1. trigonal HgMo2Te4 (P-3m1): HSE06+D3 net magnetic moment 0.00 μB/atom